Relaxed structures from a DFT study of one impact of a neutral 75 eV Ar atom on bare Ru(0001); incident along the normal, aimed at a point 0.1 Å from the highest Ru atom, on a line that passes 0.10 Å from Ru at the top and 1.48 Å from Ru 2.0 Å below the top

They can include metastable forms, forms that only their symmetry keeps from distorting, and reference structures, such as a clean host or a free molecule. Many lattices were held, and may come from another functional. Learned potentials proposed many of the starting structures, and made any amorphous part.

A slab after an impact (140 Ru atoms), relaxed in r2SCAN with the first 28 atoms held:
140
Lattice="9.3427 -10.788 0 14.014 2.697 0 0 0 22.4" pbc="T T F"
Ru 10.121 -9.439 2
Ru 14.793 -9.439 2
Ru 7.786 -8.091 2
Ru 12.457 -8.091 2
Ru 17.128 -8.091 2
Ru 21.8 -8.091 2
Ru 10.121 -6.742 2
Ru 14.793 -6.742 2
Ru 19.464 -6.742 2
Ru 7.786 -5.394 2
Ru 12.457 -5.394 2
Ru 17.128 -5.394 2
Ru 5.45 -4.045 2
Ru 10.121 -4.045 2
Ru 14.793 -4.045 2
Ru 19.464 -4.045 2
Ru 3.114 -2.697 2
Ru 7.786 -2.697 2
Ru 12.457 -2.697 2
Ru 17.128 -2.697 2
Ru 5.45 -1.348 2
Ru 10.121 -1.348 2
Ru 14.793 -1.348 2
Ru 3.114 0 2
Ru 7.786 0 2
Ru 12.457 0 2
Ru 10.121 1.349 2
Ru 14.793 1.349 2
Ru 8.569 -9.442 4.05
Ru 13.235 -9.439 4.043
Ru 10.9 -8.094 4.044
Ru 15.566 -8.094 4.046
Ru 8.57 -6.739 4.049
Ru 13.239 -6.746 4.047
Ru 17.908 -6.743 4.039
Ru 6.231 -5.394 4.049
Ru 10.9 -5.393 4.04
Ru 15.576 -5.397 4.043
Ru 20.242 -5.397 4.047
Ru 3.889 -4.049 4.045
Ru 13.238 -4.047 4.042
Ru 17.906 -4.047 4.042
Ru 6.231 -2.699 4.049
Ru 10.898 -2.7 4.042
Ru 15.572 -2.696 4.049
Ru 8.562 -1.347 4.045
Ru 13.242 -1.349 4.05
Ru 1.555 0 4.043
Ru 6.23 0.002 4.047
Ru 10.902 0.003 4.049
Ru 15.566 -0.006 4.042
Ru 20.247 -8.095 4.051
Ru 8.566 -4.047 4.052
Ru 3.894 -1.349 4.06
Ru 8.573 1.346 4.051
Ru 13.232 1.35 4.056
Ru 10.132 -9.456 6.205
Ru 14.788 -9.448 6.197
Ru 7.781 -8.082 6.186
Ru 12.461 -8.094 6.197
Ru 17.13 -8.099 6.177
Ru 21.813 -8.115 6.181
Ru 10.126 -6.743 6.186
Ru 14.797 -6.747 6.188
Ru 19.47 -6.749 6.194
Ru 7.783 -5.39 6.204
Ru 12.455 -5.397 6.189
Ru 17.137 -5.398 6.192
Ru 10.12 -4.054 6.198
Ru 14.799 -4.051 6.179
Ru 5.447 -4.048 6.198
Ru 19.463 -4.043 6.198
Ru 3.102 -2.696 6.199
Ru 7.792 -2.693 6.203
Ru 12.458 -2.707 6.187
Ru 17.13 -2.696 6.199
Ru 5.457 -1.348 6.195
Ru 10.125 -1.348 6.192
Ru 14.795 -1.333 6.204
Ru 3.102 -0.009 6.189
Ru 7.791 -0.003 6.2
Ru 12.472 0.014 6.18
Ru 10.14 1.349 6.214
Ru 14.76 1.333 6.18
Ru 8.605 -9.42 8.274
Ru 10.915 -8.089 8.333
Ru 15.568 -8.102 8.348
Ru 20.275 -8.103 8.347
Ru 8.558 -6.755 8.348
Ru 17.903 -6.756 8.323
Ru 13.254 -6.738 8.344
Ru 6.225 -5.394 8.348
Ru 15.57 -5.392 8.337
Ru 17.917 -4.054 8.341
Ru 13.236 -4.038 8.332
Ru 10.908 -2.71 8.349
Ru 15.584 -2.727 8.347
Ru 13.255 -1.365 8.323
Ru 3.903 -1.341 8.333
Ru 1.506 -0.073 8.335
Ru 6.237 -0.009 8.348
Ru 10.913 -0.013 8.349
Ru 13.21 -9.452 8.352
Ru 10.9 -5.398 8.359
Ru 20.241 -5.403 8.354
Ru 3.856 -4.037 8.353
Ru 8.574 -4.039 8.353
Ru 6.233 -2.687 8.354
Ru 8.593 -1.333 8.356
Ru 15.521 0.053 8.358
Ru 8.575 1.36 8.353
Ru 12.946 2.145 9.835
Ru 14.838 -1.372 10.347
Ru 10.268 -9.47 10.415
Ru 14.76 -9.457 10.384
Ru 12.48 -8.073 10.395
Ru 17.135 -8.087 10.387
Ru 10.1 -6.753 10.406
Ru 14.81 -6.756 10.391
Ru 19.397 -6.716 10.413
Ru 7.781 -5.402 10.399
Ru 12.461 -5.397 10.387
Ru 17.127 -5.396 10.391
Ru 10.13 -4.071 10.404
Ru 5.426 -4.019 10.374
Ru 14.801 -4.039 10.386
Ru 19.467 -4.043 10.402
Ru 3.126 -2.694 10.376
Ru 7.772 -2.674 10.396
Ru 12.451 -2.744 10.391
Ru 17.124 -2.709 10.397
Ru 5.493 -1.361 10.407
Ru 10.151 -1.352 10.412
Ru 12.482 -0.125 10.36
Ru 3.122 -0.004 10.377
Ru 7.814 0.012 10.406
Ru 10.123 1.291 10.398
Ru 7.772 -7.944 10.461
Ru 21.251 -7.632 11.574
Ru 9.026 -8.953 12.292
